[r2SCAN+rVV10] P4/mcc TaTe4(110) on R-3c GaBO3(10-14) (remark: this method failed a lab check: work of separation): work of separation = 0.31 J m⁻²
[HSE06 + spin-orbit coupling] InAs–GaSb0.5As0.5 heterointerface, (001) orientation, at the in-plane lattice constant of InAs: conduction band offset ΔE_c (positive if lower in InAs) = 0.447 eV, valence band offset ΔE_v (positive if lower in GaSb0.5As0.5) = -0.448 eV, theoretical bandgap of InAs = 0.300 eV, theoretical bandgap of GaSb0.5As0.5 = 0.299 eV
[r2SCAN+rVV10] Imma MgB7(011)/I4_1/amd YPO4(100): work of separation = 1.20 J m⁻², minimum distance across the interface d_min = 1.56 Å, potential step due to the interface dipole = 0.88 eV
[r2SCAN+rVV10 with HSE06 band edges] Pm-3m FeCo(110) on a R3m MoS2(0001) substrate (remark: this method failed a lab check: a barrier's change between two metals on one substrate): n-type Schottky barrier height = 0.59 eV, p-type Schottky barrier height = 0.82 eV
[r2SCAN+rVV10] Pm-3m CuAu3(110)/R3m BaTiO3(11-20) (remark: this method failed a lab check: work of separation): work of separation = 1.37 J m⁻²
[r2SCAN+rVV10] P41212 TeO2(101) on P63/mmc BN(0001): work of separation = 0.30 J m⁻², minimum distance across the interface d_min = 3.14 Å, potential step due to the interface dipole = 0.24 eV
[r²SCAN] interface between RuSb and Si(100): areal energy density of the interface = 0.01 J m⁻²
[r²SCAN] Y5Ge3 on AlN(000-1): areal energy density of the interface = 1.54 J m⁻²
[r2SCAN+rVV10] P4/mbm Ta3B2(111) on Pnma BaCO3(100) (remark: this method failed a lab check: work of separation): work of separation = 1.29 J m⁻²
[r2SCAN+rVV10 with HSE06 band edges] I4/m Nb5Te4(110) on a P4/nmm LaCuOSe(100) substrate (remark: this method failed a lab check: a barrier's change between two metals on one substrate): n-type Schottky barrier height = 1.38 eV, p-type Schottky barrier height = 1.25 eV
[r2SCAN+rVV10 with HSE06 band edges] Ru(0001)/CuAlO2(01−12) (delafossite type) interface: n-type Schottky barrier height = 1.73 eV
[r²SCAN] interface between Ta and β-Ga2O3(-201): areal energy density of the interface = -1.48 J m⁻²
[r2SCAN+rVV10 with HSE06 band edges] F-43m BP(100) on top of P6_3mc CdSe(10-10): valence band offset ΔE_v (positive if lower in CdSe) = 0.87 eV, conduction band offset ΔE_c (positive if lower in CdSe) = 1.36 eV
[r2SCAN with HSE06 band edges] crystalline TaZr on amorphous ZrO2 with 4.5 O/nm² between them (remark: a learned potential made the glass; doubtful): p-type Schottky barrier height = 4.232 eV
[r2SCAN+rVV10] I4/m Ti5Se4(110)/P-6m2 TaN(10-11): work of separation = 2.41 J m⁻², minimum distance across the interface d_min = 2.24 Å, Φ(Ti5Se4) − Φ(TaN) = -0.80 eV
[r²SCAN] interfacial H interstitial, NiSi(100) on Si(111), 1.3×10¹⁴ cm⁻² (remark: the contact is strongly strained; an idealized interface; this method failed its lab check): interstitial energy in the silicon interior with respect to the main interface site = 1.26 eV, energy at an interstitial site in the interface with respect to the main interfacial site = 0.00 eV, energy at the substitutional site in the second Si atomic layer relative to the main interface site = -0.07 eV, energy of the interstitial configuration in the interior of the NiSi layer, measured from the primary interface site = 0.54 eV
[r2SCAN+rVV10] P4/nmm LaOBr(001)/P4/mmm TiAl(110) (remark: this method missed its lab check): out-of-plane static dielectric constant of the film = 11.1
[r2SCAN+rVV10 with HSE06 band edges] F-43m GaSb(110) on top of Fd-3m ZnRh2O4(110): valence band offset ΔE_v (positive if lower in ZnRh2O4) = 1.42 eV, conduction band offset ΔE_c (positive if lower in ZnRh2O4) = -0.90 eV
[HSE06 + spin-orbit coupling] GaAs–GaSb0.25P0.75 heterointerface, (110) orientation, at the in-plane lattice constant of GaAs: conduction band offset ΔE_c (positive if lower in GaAs) = 0.290 eV, valence band offset ΔE_v (positive if lower in GaSb0.25P0.75) = -0.067 eV, theoretical bandgap of GaAs = 1.304 eV, theoretical bandgap of GaSb0.25P0.75 = 1.527 eV
[r2SCAN+rVV10] F-43m AgI(110) on top of I-42d CuInTe2(110) (remark: not checked against measurements): valence band offset ΔE_v (positive if lower in CuInTe2) = -0.81 eV, conduction band offset ΔE_c (positive if lower in CuInTe2) = 0.46 eV
[r2SCAN+rVV10 with HSE06 band edges] I-42d ZnSiAs2(101) on top of I-42d ZnSnP2(101), coincidence cell 2 (remark: not checked against measurements): valence band offset ΔE_v (positive if lower in ZnSnP2) = 0.23 eV, conduction band offset ΔE_c (positive if lower in ZnSnP2) = 0.20 eV
[r2SCAN+rVV10 with HSE06 band edges] Pmn21 Ag3PS4(100) on Cmcm SnSe(010): valence band offset ΔE_v (positive if lower in SnSe) = -0.93 eV, conduction band offset ΔE_c (positive if lower in SnSe) = 0.87 eV
[r2SCAN+rVV10] P6_3/mmc K3P(0001)/P6_3/mmc SrIn2P2(0001): work of separation = 0.68 J m⁻², minimum distance across the interface d_min = 3.27 Å, potential step due to the interface dipole = -2.83 eV
[r2SCAN+rVV10 with HSE06 band edges] Pnma NdScO3(001) on top of Pnma SrHfO3(001) (remark: 4f levels left out): valence band offset ΔE_v (positive if lower in SrHfO3) = 0.40 eV, conduction band offset ΔE_c (positive if lower in SrHfO3) = 0.78 eV
[r2SCAN+rVV10] Fm-3m Ir(110)/P-3m1 La2O3(0001): minimum distance across the interface d_min = 2.06 Å, potential step due to the interface dipole = 1.23 eV
[r2SCAN+rVV10 with HSE06 band edges] Fm-3m Pt(100) on a Fm-3m AgBr(100) substrate (remark: this method failed a lab check: a barrier's change between two metals on one substrate): n-type Schottky barrier height = 1.32 eV, p-type Schottky barrier height = 0.63 eV
[r2SCAN+rVV10] P4_2/mbc PdSe(001)/I-42m Cu2WS4(001): work of separation = 0.38 J m⁻², minimum distance across the interface d_min = 2.34 Å, potential step due to the interface dipole = 0.85 eV
[r2SCAN+rVV10] Immm V3B4(001)/P-3m1 MgBe2N2(0001) (remark: this method failed a lab check: work of separation): work of separation = 1.86 J m⁻²
[a dielectric-dependent hybrid + spin-orbit coupling] YLuO3/K0.5Na0.5NbO3 on GdScO3(001): valence band offset ΔE_v (positive if lower in K0.5Na0.5NbO3) = 0.363 eV, theoretical bandgap of YLuO3 = 6.311 eV, theoretical bandgap of K0.5Na0.5NbO3 = 3.017 eV
[r2SCAN+rVV10 with HSE06 band edges] WSeTe/CdPSe3 vdW heterojunction: conduction band offset ΔE_c (positive if lower in CdPSe3) = 0.696 eV
[r2SCAN+rVV10] Pm-3m YPd3(110)/Pnma YScO3(001) (remark: this method failed a lab check: work of separation): work of separation = 2.17 J m⁻²
[HSE] Ga in place of Si at the interface of SiO2 on Si(111), abrupt model, 1.95×10¹⁴ per cm² (remark: a nearly equal site gives another shift; includes band bending; an idealized interface; this method failed its lab check): dopant-induced potential step at the SiO2/Si interface (positive when SiO2 bands rise relative to Si) = 0.14 eV